Computed values

We ran optB86b-vdW on Hf1 N1 Ti1 Zr2 (Pmmm) (remark: doubtful: it includes the strain energy of another functional's geometry) and found that its energy of mixing from Hf2Zr2N and Ti2Zr2N in the P4/mmm structure is -2.522 meV/atom.